Computed values

- FeI4Li (space group #82): r2SCAN hole mass (harmonic mean over directions) 2.499 m_e, shear modulus (Hill average) 3.91 GPa, Young's modulus (Hill average) 9.81 GPa, highest zone-centre vibration of the computed cell 278.4 cm⁻¹, largest spin moment on one atom 3.780 μB, Poisson's ratio (Hill average) 0.256